DFT results

compound & case & method & remark & result \\
\hline
MoO2Cl2 adsorbed on chlorinated monoclinic HfO2(-111), with 2.3 terminal Cl and 6.9 bridging Cl per nm² & coverage 0.76 per nm², intact & RPBE-D3//r2SCAN+rVV10 & not checked against measurements & energy of adsorption, negative when adsorption is favorable -0.46 eV \\
BF3 on the rutile SnO2(110) facet, hydroxylated with 4.7 terminal and 4.7 bridging OH per nm² & not dissociated, surface concentration 0.78E14 cm-2 & ωB97M-V//r2SCAN+rVV10 & not checked against measurements; depends on the slab's thickness; a bond of the surface opens & energy of adsorption, negative when adsorption is favorable -1.34 eV \\
cyclo[CH(SiCl3)CHCHCHCH] ring on the Ru/Si termination of CsCl-type RuSi(110) & - & RPBE//rev-vdW-DF2 & the same calculation in rev-vdW-DF2 missed its lab check & Ead (negative = bound) 0.04 eV; formation energy ΔEf with respect to gaseous HCl, SiH4, CH4 and H2 4.56 eV \\
acetylacetone (enol) adsorbed on bare β-Si3N4(0001) & not dissociated, surface concentration 0.67E14 cm-2 & RPBE-D3//r2SCAN+rVV10 & not checked against measurements; the surface is metastable, as it has a lower form; at best metastable, as a reacted form is lower in r2SCAN+rVV10 & energy of adsorption, negative when adsorption is favorable -3.12 eV \\
TiF4 adsorbed on α-cristobalite SiO2(101) with 4.9 × 10¹⁴ single silanols per cm² & not dissociated, surface concentration 0.61E14 cm-2 & HSE06-D3//r2SCAN+rVV10 & the same calculation in r2SCAN+rVV10 missed its lab check & energy of adsorption, negative when adsorption is favorable -0.99 eV \\
NH3 adsorbed on a bare IrO2(110) slab & not dissociated, surface concentration 0.83E14 cm-2 & rev-vdW-DF2 & the same calculation in r2SCAN+rVV10 missed its lab check; the thin slab distorts & energy of adsorption, negative when adsorption is favorable -2.46 eV \\
HF adsorbed on Mo(110) & - & optB88-vdW//rev-vdW-DF2 & the same calculation in rev-vdW-DF2 missed its lab check & Ead (negative = bound) -0.32 eV \\
N2O adsorbed on the amorphous Al2O3 surface carrying 7.2 OH per square nanometre & not dissociated, surface concentration 0.90E14 cm-2 & ωB97M-V//r2SCAN+rVV10 & not checked against measurements; one small patch, and a learned potential made the glass; the surface is metastable, as it has a lower form & energy of adsorption, negative when adsorption is favorable -0.49 eV \\
atomic N adsorbed on hydroxylated β-Ga2O3(010), with 5.8 terminal OH and 5.8 bridging OH per nm² & 0.73/nm² coverage & HSE06-D3//r2SCAN+rVV10 & not checked against measurements; at best metastable, as a reacted form is lower in r2SCAN+rVV10; a bond of the surface opens & energy of adsorption, negative when adsorption is favorable -1.21 eV; E(adsorbate/surface) − E(surface) − ½E(N2) 3.70 eV \\
MeCHO adsorbed on Si(100)-(2×1), with one Cl on each dimer atom & coverage 0.85 per nm², intact & RPBE-D3//r2SCAN+rVV10 & not checked against measurements; at best metastable, as a reacted form is lower in r2SCAN+rVV10 & energy of adsorption, negative when adsorption is favorable -0.19 eV \\
BCl3 adsorbed on bare bixbyite Y2O3(111) & coverage 0.52 per nm², intact & RPBE-D3//r2SCAN+rVV10 & not checked against measurements; at best metastable, as a reacted form is lower in r2SCAN+rVV10 & energy of adsorption, negative when adsorption is favorable -2.95 eV \\
RuCp2 adsorbed on bare anatase TiO2(101) & not dissociated, surface concentration 0.86E14 cm-2 & r2SCAN+rVV10 & not checked against measurements & energy of adsorption, negative when adsorption is favorable -0.67 eV \\
WF6 adsorbed on the clean Ru(0001) surface & not dissociated, surface concentration 0.99E14 cm-2 & RPA@PBEsol//r2SCAN+rVV10 & not checked against measurements & energy of adsorption, negative when adsorption is favorable -0.63 eV \\
CH3CCH on the Si-terminated (10-12) surface of TaSi2 & - & rev-vdW-DF2 & this method missed its lab check & Ead (negative = bound) -2.51 eV; ΔE_form (ref. CH4(g) and H2(g)) 2.33 eV \\
H2S adsorbed on Si0.5Ge0.5(100), with OH on each dimer's Si and H on its Ge, on alternate sides of the row & coverage 0.82 per nm², intact & RPBE-D3//r2SCAN+rVV10 & not checked against measurements; one random arrangement of the alloy & energy of adsorption, negative when adsorption is favorable -0.41 eV \\
WO2I(ads) on W(110) & - & r2SCAN+rVV10//rev-vdW-DF2 & the same calculation in rev-vdW-DF2 missed its lab check; some starts fell apart, so it may be short-lived & Ead (negative = bound) -5.89 eV; formation energy w.r.t. W(s) + HI(g) + H2O(g) + H2(g) -3.87 eV \\
H2S adsorbed on the clean Nb(110) surface & not dissociated, surface concentration 0.81E14 cm-2 & r2SCAN+rVV10 & this method missed its lab check; at best metastable, as a reacted form is lower in r2SCAN+rVV10 & energy of adsorption, negative when adsorption is favorable -1.28 eV \\
Hf(OEt)4 adsorbed on hydroxylated monoclinic ZrO2(-111), with 4.5 bridging OH per nm² & not dissociated, surface concentration 0.56E14 cm-2 & r2SCAN+rVV10 & not checked against measurements; counts from the monomer, though the vapour can be largely dimers; a bond of the surface opens & energy of adsorption, negative when adsorption is favorable -4.26 eV \\
adsorbed NO on hydroxylated hexagonal-phase La2O3(0001) with a hydroxyl density of 10.0 OH nm⁻² & not dissociated, surface concentration 0.83E14 cm-2 & r2SCAN+rVV10 & not checked against measurements; one of several forms of this termination; the surface is metastable, as it has a lower form & energy of adsorption, negative when adsorption is favorable -0.42 eV \\
H2S on a suspended single layer of WS2 & not dissociated, surface concentration 0.72E14 cm-2 & ωB97M-V//r2SCAN+rVV10 & not checked against measurements & energy of adsorption, negative when adsorption is favorable -0.19 eV \\
CH2CHCCH adsorbed on Mo/N-terminated β-Mo2N(001) & - & r2SCAN+rVV10//rev-vdW-DF2 & the same calculation in rev-vdW-DF2 missed its lab check; the program warned about an electronic state & Ead (negative = bound) -3.97 eV; ΔE_form (ref. CH4(g) and H2(g)) 3.66 eV \\
CF2 adsorbed on the clean Si-Co-Si-terminated CoSi2(111) surface & not dissociated, surface concentration 0.91E14 cm-2 & rev-vdW-DF2 & not checked against measurements; at best metastable, as a reacted form is lower in r2SCAN+rVV10 & energy of adsorption, negative when adsorption is favorable -2.30 eV \\
CH3(ads) on Ir(111) & - & RPBE//rev-vdW-DF2 & the same calculation in rev-vdW-DF2 missed its lab check & Ead (negative = bound) -1.69 eV; ΔE_form (ref. CH4(g) and H2(g)) 0.68 eV \\
acetic acid (HAc) on a bare (100)-oriented TiN substrate & not dissociated, surface concentration 0.86E14 cm-2 & rev-vdW-DF2 & the same calculation in r2SCAN+rVV10 missed its lab check & energy of adsorption, negative when adsorption is favorable -1.05 eV \\
HfCp(NMe2)3 adsorbed on bare monoclinic WO3(001) & not dissociated, surface concentration 0.92E14 cm-2 & rev-vdW-DF2//r2SCAN+rVV10 & not checked against measurements; the gap nearly closes, so it's sensitive to the cell and method & energy of adsorption, negative when adsorption is favorable -1.86 eV \\
AlH3(N(CH3)3) adsorbed on Al/Ni-terminated NiAl(110) precovered with 6.4 Cl per nm² & 0.94 nm² cell & r2SCAN+rVV10//rev-vdW-DF2 & the same calculation in rev-vdW-DF2 missed its lab check on clean surfaces; the layer rearranges into a higher form than its reference, and a lower one may exist; the search may have missed a lower arrangement of the layer & Ead (negative = bound) -3.01 eV; weakening of adsorption relative to the clean surface (positive if weaker) -0.67 eV \\
OH adsorbed on a bare MgO(100) slab & not dissociated, surface concentration 0.71E14 cm-2 & ωB97M-V//r2SCAN+rVV10 & not checked against measurements & energy of adsorption, negative when adsorption is favorable -0.83 eV \\
Hacac adsorbed on Al/Co-terminated CoAl(110) & Hacac: acetylacetone (enol) & optB88-vdW//rev-vdW-DF2 & the same calculation in rev-vdW-DF2 missed its lab check & Ead (negative = bound) -1.50 eV; E_f [CH4(g)/H2O(g)/H2(g) reference] 3.72 eV \\
H2O2 adsorbed on the clean Co(0001) surface & not dissociated, surface concentration 1.19E14 cm-2 & r2SCAN+rVV10 & this method missed its lab check; at best metastable, as a reacted form is lower in r2SCAN+rVV10 & energy of adsorption, negative when adsorption is favorable -0.67 eV \\
SiMe3(NHSiMe3) adsorbed on bare Cu(111) & not dissociated, surface concentration 0.67E14 cm-2 & rev-vdW-DF2 & the same calculation in r2SCAN+rVV10 missed its lab check & energy of adsorption, negative when adsorption is favorable -0.61 eV \\
HF adsorbed on diamond(100)-(2×1) with one H on each dimer atom & not dissociated, surface concentration 0.99E14 cm-2 & RPBE-D3//r2SCAN+rVV10 & not checked against measurements & energy of adsorption, negative when adsorption is favorable -0.12 eV \\
atomic O adsorbed on fluorinated wurtzite ZnO(10-10), with 11.9 F per nm² & 0.75/nm² coverage & rev-vdW-DF2//r2SCAN+rVV10 & not checked against measurements; the surface is metastable, as it has a lower form; a bond of the surface opens & energy of adsorption, negative when adsorption is favorable -2.33 eV; E(adsorbate/surface) − E(surface) − ½E(O2) 0.75 eV \\